Calculated properties

DFT (PBEsol) predicts that the (110) surface of B11 TiAg (P4/nmm) (4.1 Å film) has a surface energy of 1.7 J/m².
MACE-MPA-0 (machine-learned potential) gives the (11-20) surface of wurtzite indium phosphide (No. 186) (t_film = 8.4 Å) a surface energy of 0.5 J/m². In the lab, InP (F-43m) shows a surface energy of 0.86 J/m² ((110) face, fracture surface energy).
PBE+D4 predicts that the (0 0 1) surface of LaLuO3 (lanthanum lutetium oxide) (No. 11) (t_film = 13.3 Å) (remark: doubtful: it includes the strain energy of another functional's geometry) has a surface energy of 1.9 J/m².
rev-vdW-DF2 predicts that the (100) surface of SnSi2CGe2 (Imm2) (3.8 Å film) (remark: doubtful: it includes the strain energy of another functional's geometry) has a surface energy of 0.9 J/m².
DFT (PBEsol) gives the (10-10) surface of Co2Rh (No. 164) (t_film = 6.8 Å) (remark: doubtful: it includes the strain energy of another functional's geometry) a surface energy of 2.9 J/m².
DFT (PBEsol) gives the (0 0 1) surface of TiSe (titanium monoselenide) (No. 62) (t_film = 6.2 Å) a surface energy of 1.0 J/m².
DFT (PBEsol) predicts that the (1 1 0) surface of Au4Mn (No. 87) (t_film = 4.5 Å) has a surface energy of 1.3 J/m².
DFT (PBE) predicts that the (0 0 1) surface of face-centered cubic rhodium (t_film = 9.6 Å) has a surface energy of 2.4 J/m².
DFT (PBEsol) gives the (1 1 0) surface of B2 AlIr (No. 221) (t_film = 12.7 Å) a surface energy of 2.0 J/m².
MACE-MPA-0 (machine-learned potential) gives the (1 0 0) surface of ordered Ta0.5Nb0.5P (No. 44) (t_film = 8.3 Å) a surface energy of 2.1 J/m².
DFT (PBE) gives the (0 0 1) surface of C49 hafnium disilicide (t_film = 3.6 Å) (remark: doubtful: it includes the strain energy of another functional's geometry) a surface energy of 1.7 J/m².
DFT (PBE) predicts that the (11-20) surface of PbSiC2 (No. 186) (t_film = 3.4 Å) has a surface energy of 0.9 J/m².
DFT (PBEsol) predicts that the (010) surface of CrSb2 (Pnnm) (10.3 Å film) (remark: not the ground state) has a surface energy of 1.0 J/m².
DFT (PBE) predicts that the (11-20) surface of PtNa2C2 (No. 164) (t_film = 6.8 Å) has a surface energy of 0.4 J/m².
r2SCAN meta-GGA predicts that the (0 1 0) surface of NiCoGeSi (No. 31) (t_film = 5.3 Å) has a surface energy of 2.3 J/m².
r2SCAN meta-GGA predicts that the (1 0 0) surface of ordered Mo0.5W0.5Si2 (No. 65) (t_film = 6.8 Å) (remark: doubtful: it includes the strain energy of another functional's geometry) has a surface energy of 2.3 J/m².
DFT (PBEsol) gives the (1 1 0) surface of Ag2ScLi2 (No. 12) (t_film = 6.9 Å) a surface energy of 1.0 J/m².
DFT (PBEsol) predicts that the (0 0 1) surface of B1 potassium iodide (t_film = 10.5 Å) has a surface energy of 0.1 J/m². Measurements on it find a surface energy of 0.139 J/m² ((001) face, extrapolated to 0 K, cleavage or contact angle).
DFT-LDA gives the (1 1 0) surface of NaCl-type sodium bromide (t_film = 6.3 Å) a surface energy of 0.4 J/m². As measured, NaBr (Fm-3m) has a surface energy of 0.178 J/m² ((001) face, extrapolated to 0 K, cleavage or contact angle).
PET-MAD-S 1.6 (machine-learned potential) predicts that the (010) surface of C54 TiSi2 (Fddd) (8.2 Å film) has a surface energy of 2.0 J/m².
DFT (PBE) predicts that the (010) surface of InGaAlN3 (Cm) (6.5 Å film) (remark: doubtful: it includes the strain energy of another functional's geometry) has a surface energy of 1.7 J/m².
PET-MAD-S 1.6 (machine-learned potential) predicts that the (11-20) surface of CoPdOSe (No. 160) (t_film = 4.8 Å) has a surface energy of 0.8 J/m².
DFT (PBEsol) predicts that the (11-20) surface of Ca2NI (No. 166) (t_film = 5.6 Å) has a surface energy of 0.7 J/m².
PET-OMat-S+D3(BJ) (machine-learned potential) predicts that the (010) surface of InAl2As2Sb (Imm2) (4.2 Å film) has a surface energy of 0.7 J/m².